DFT results

With RPBE, we obtain for a (0001)-oriented surface of Cu6GaPd12 in R-3, No. 148 a DFT (RPBE) adsorption energy for H* of -0.48 eV, a RPBE-calculated adsorption energy E_ads for OH of 0.58 eV and a ΔE_H* − ΔE_OH* from RPBE of -1.06 eV.
Calculations on a (100)-oriented surface of As2GeK2 in Ibam, No. 72 with r²SCAN+rVV10 yield a surface energy of 0.4 J/m².
Calculations on GaIrO6Sr in P312, No. 149 with HSE06 yield a calculated minimum direct band gap of 0.82 eV.
Calculations on the (001) surface of Hf4BN2 in C2/m with r2SCAN yield a vacuum work function of 3.5 eV.
With r2SCAN, we obtain for FeTeSe in P213 a net spin moment of 0.0 Bohr magnetons per atom.
Calculations on Hf3BSe3 in P21/m with r2SCAN yield a V/N of 20 A^3/atom.
With r²SCAN+rVV10, we obtain for Ca2MgZn3 in R-3m, No. 166 a modulus of rigidity of 28 GPa and a modulus of elasticity in tension of 70 GPa.
Calculations on a (100)-oriented surface of Cr7O32SeSr8 in P1, No. 1 (nonmagnetic calculation) with r2SCAN yield a surface energy of 0.4 J/m².
Calculations on AgSeO3 in C2/m with r²SCAN+rVV10 yield a crystal density of 5.02 g/cm^3, a ΔE vs. competing phases of 56 meV atom⁻¹ and an atomisation energy per atom of 3.45 eV atom⁻¹.
With HSE06, we obtain for Al2S5SeZn3 in R3, No. 146 a calculated minimum direct band gap of 3.48 eV.
With r2SCAN, we obtain for CuNbN2 in R-3m a V/N of 12 A^3/atom.
With r2SCAN, we obtain for a (11-3)-oriented surface of Ni3Si2Zr in C2/m, No. 12 (remark: on (11−3), with the saddle 0.83 eV below the gas) a r²SCAN barrier height Eb for dissociative chemisorption of gaseous H2S of 0.00 eV.
With r2SCAN, we obtain for Hf4In5Pt2 in P2/m, No. 10 an elongation of the crystal's equilibrium form of 1.12, a flatness of the Wulff polyhedron of 1.14, a dominant facet family's share of the equilibrium crystal shape (ECS) area of 17.5 %, a weighted surface energy of the Wulff shape of 1.27 J/m², a formation energy at a particle size of 5 nm of -0.347 eV atom⁻¹ and a Wulff crystal sphericity of 0.93.
Calculations on Ba3O4Zn in Pnma, No. 62 with r2SCAN yield a crystal density of 6.31 g/cm^3, a ΔE vs. competing phases of 86 meV atom⁻¹ and an atomisation energy per atom of 4.80 eV atom⁻¹.
Calculations on Li2O4PbSi in I-42m, No. 121 with r2SCAN yield a formation energy of -2.3 eV atom⁻¹.
Calculations on Ca3O6W in P21/c, No. 14 with a fit to the RPA's screening (on r²SCAN's bands) yield a screening parameter of 1.41 Å⁻¹.
Calculations on Ga4GeSb2Te in I-42m with HSE06 with spin-orbit coupling where it matters, at 300 K yield a density of states effective mass of holes calculated with the HSE06 hybrid functional of 0.28 m_e.
With r2SCAN, we obtain for SeTi5 in C2/m, No. 12 (nonmagnetic calculation) a crystal density of 5.30 g/cm^3, an atomisation energy per atom of 4.61 eV atom⁻¹ and a N(EF) of 0.915 per eV per atom.
Calculations on a (010)-oriented surface of Ca2Ga3 in Cmcm, No. 63 with r2SCAN yield a surface energy of 0.5 J/m².
Calculations on a (213)-oriented surface of AsNb5Si2 in I4/mcm, No. 140 with r²SCAN+rVV10 yield a surface energy of 2.4 J/m².
With r2SCAN, we obtain for BaGa3Ru in Pm-3m, No. 221 a bulk elastic modulus of 82 GPa.
With r2SCAN, we obtain for the (01-18) surface of CuPt-ordered Ga2AsP in R3m a surface energy of 0.8 J/m².
Calculations on HIMgS in P63mc, No. 186 with r²SCAN+rVV10 yield a crystal density of 3.37 g/cm^3, a ΔE vs. competing phases of 20 meV atom⁻¹ and an atomisation energy per atom of 3.10 eV atom⁻¹.
With r²SCAN+rVV10, against HSE06's band edges, we obtain for Co in an interstitial position (Co_i) in GeSn3Te4 in R3m, No. 160 a depth of the donor charge transition level from the CBM of 0.07 eV and a depth of the defect's deepest level from the nearer band edge of 0.07 eV.
Calculations on B2 ScAg in Pm-3m with RPA on RPBE's orbitals, for r²SCAN's lowest face yield a surface energy γ (RPA) of 1.42 J/m².
With PBEsol, we obtain for FeP18Sb18Sc35 in P3m1, No. 156 a V/N of 21 A^3/atom.
Calculations on a (010)-oriented surface of CuPdS2 in Pmna, No. 53 with r2SCAN yield a surface energy of 0.6 J/m².
Calculations on Al3TaZr4 in I4/mcm, No. 140 with PBEsol yield a formation energy of -0.4 eV atom⁻¹.
Calculations on Ni5O16P4 in P-1, No. 2 with r2SCAN yield a modulus of rigidity of 59 GPa and a modulus of elasticity in tension of 145 GPa.
Calculations on Co8NiRh15S32 in R-3m, No. 166 with r2SCAN yield a crystal density of 5.46 g/cm^3, a ΔE vs. competing phases of 7 meV atom⁻¹ and an atomisation energy per atom of 4.50 eV atom⁻¹.
With r2SCAN, we obtain for BW2 in Cmcm, No. 63 a formation energy of -0.2 eV atom⁻¹. Measurements on BW2 (tetragonal, I4/mcm) find a formation enthalpy of -66.9 kJ/mol, or -0.231 eV/atom (298 K).
Calculations on RbLaS4 in P4/nbm with an optimally tuned hybrid (PBE-based) yield a tuned fraction of short-range exact exchange of 30.0 % and a WF spread Ω for the orbital used to tune the hybrid of 2.40 Å².